{"formula": "diamond(111), with one H on each top C atom, after replacing 18.3 H per nm² by F", "case": "reaction H(surface) + HF(g) → F(surface) + H2(g), 0.88 nm² cell", "xc": "HSE06//r²SCAN+rVV10", "remark": "r2SCAN+rVV10 missed its lab check on metals", "average reaction energy from zero to this coverage [eV]": 1.37, "mean reaction energy between 13.7 nm⁻² and this coverage [eV]": 1.85}
{"formula": "niobium(III) nitride (NbN)", "sg": "P-6m2", "case": "vacancy-assisted In migration, on N's site, paired with a vacancy of N, rich limits set by the pure elements or spontaneous vacancies, ignoring other compounds", "xc": "r2SCAN", "remark": "this method missed its lab check; diffusion in real samples may be far faster", "Nb-rich activation energy for diffusion via equilibrium vacancies [eV]": 4.65, "N-rich activation energy for diffusion via equilibrium vacancies [eV]": 7.30}